First-principles data

Formula  Space group  Case  Method  Remark  Result
MgZnSn6O8  -  two-dimensional crystal  PBEsol  doubtful  ionization potential 3.45 eV
SnGeSi  I-4m2  P substituting for Ge, 1 in 10  PBEsol  -  calculated gap between the highest occupied and lowest unoccupied levels 0.000 eV
delafossite PdCoO2  -  -  HLE17  -  D(E) averaged from about 0.4 eV below to about 0.4 eV above EF 0.273 states/eV per atom
InGa2P3  C2, No. 5  neutral interstitial In (In_i), 36-atom host supercell, chemical potentials taken from the elemental phases  r²SCAN  -  formation energy 4.32 eV
Zr3Nb2Sn3  P63/mcm, No. 193  -  TM  -  D(E) averaged from about 0.4 eV below to about 0.4 eV above EF 0.690 states/eV per atom
Li3TaO4  P2/c, No. 13  Zn at the Li position (Zn_Li) (site 3 of 3), 1-in-12 replacement  PBEsol  -  substitutional energy 4.13 eV
ordered Zr3In0.75Ga0.25  P4/mmm, No. 123  neutral vacant In site (Vac_In) (site 2 of 2), 32-atom host supercell, chemical potentials taken from the elemental phases  PBEsol  -  formation energy 3.71 eV
CdSn6ZnO8  Pm, No. 6  neutral vacant Sn site (Vac_Sn) (site 2 of 6), 32-atom host supercell  HSE06+D3(BJ)  -  D(E) averaged from about 0.4 eV below to about 0.4 eV above EF 0.050 states/eV per atom